Calculated properties

Compound; Symmetry; System; Theory; Remark; ω_max(Γ) [cm^-1]
Sc2Ru3Ir; R-3m, No. 166; -; r2SCAN; without LO-TO splitting; 291
V2MoCr; Fm-3m, No. 225; -; LDA; without LO-TO splitting; 314
IrCu8; I4/mmm, No. 139; -; r2SCAN; without LO-TO splitting; 242
SrRhAl4Si2; P4/mmm, No. 123; -; PET-OMAD-S (machine-learned potential); without LO-TO splitting; 422
Mg3ZnO4; Pm-3m; +1% biaxial strain in the (001) plane; PBEsol; without LO-TO splitting; 526
MoZn4; Im-3m; -; r2SCAN; without LO-TO splitting; 281
Rh3CoGa2; P2/m, No. 10; -; SevenNet-l3i5 (machine-learned potential); without LO-TO splitting; 221
ScAlSi; I41md, No. 109; -; PBEsol; without LO-TO splitting; 523
LaFe2Ge2; I4/mmm; -0.8% uniaxial strain along [100]; MACE-MPA-0 (machine-learned potential); without LO-TO splitting; 247
α-Bi2SeO5; -; biaxially strained by +3% in the (001) plane; rVV10; without LO-TO splitting; 740
SbTe5; P2/m; +1% biaxial strain in the (001) plane; r2SCAN; without LO-TO splitting; 144
Sc6WO12; R-3, No. 148; +3.6% [1-100]/[0001] shear strain; r2SCAN; without LO-TO splitting; 842
RuNiCuGa; F-43m; -; optB88-vdW; without LO-TO splitting; 237
bismuth oxytelluride; I4/mmm, No. 139; -; PET-OMAD-S (machine-learned potential); without LO-TO splitting; 376
Rb2ScInBr6; R-3, No. 148; -; r2SCAN; without LO-TO splitting; 221
SbSBr; C2/m; at 4 GPa; LDA; without LO-TO splitting; 319